DFT results

Q: What does r2SCAN+rVV10 give for MoO2Cl2 on Co(0001)-(1×1)-H with H in fcc hollow sites (coverage 1.19 per nm², intact)?
A: The shortest nonbonded distance from adsorbate O to surface Co is 3.32 Å, the largest change in Mo-O bond length on adsorption is 0.006 Å and the largest change in Mo-Cl bond length on adsorption is 0.003 Å.